According to RPBE, the (0001) surface of Fe13Cu2Si4 (R-3m) has a DFT (RPBE) adsorption energy for H* of -0.34 eV.
According to r²SCAN, cubic Y<sub>8</sub>ON<sub>7</sub> (Fm-3m) has a calculated density of 5.90 g/cm³, an energy relative to the most stable decomposition products of -2 meV per atom, a cohesion energy of 6.48 eV/atom and a density of states at the Fermi level of 0.11 per eV per atom.